DFT results

Within r²SCAN, a Zn atom (bonded to 4 O; 3.00 Å from the defect) at an O vacancy holding two H (charge 0; as two H on metals; the missing O was bonded to 2 Ga and 1 Zn; nearest metals Zn at 1.7 Å, Ga at 2.3 Å, Ga at 2.3 Å, Zn at 3.4 Å and Ga at 3.4 Å) in amorphous gallium zinc oxide with an atomic Ga:Zn ratio of 1:2 (remark: not checked against measurements; a learned potential made the glass; with the core hole its sign may differ) is found to have an initial-state contribution to the Zn 1s binding energy shift from the average over Zn atoms in the defect-free film of -0.11 eV and a Zn 1s binding energy shift without final-state effects, relative to the same atom in the absence of the defect of 0.02 eV.
A Zn atom (bonded to 4 O; 2.59 Å from the defect) at two interstitial H from a split H2 (charge 0; as one H on metal and a hydroxyl; the metals nearest to either H are Zn at 1.7 Å, Zn at 1.7 Å, Zn at 2.3 Å, Zn at 2.4 Å and Zn at 2.6 Å) in amorphous In-Zn oxide (In:Zn = 1:5) was studied in r²SCAN (remark: not checked against measurements; a learned potential made the glass; with the core hole its sign may differ), where its initial-state contribution to the Zn 1s binding energy shift from the average over Zn atoms in the defect-free film equals 0.14 eV and its Zn 1s binding energy shift without final-state effects, relative to the same atom in the absence of the defect equals 0.42 eV.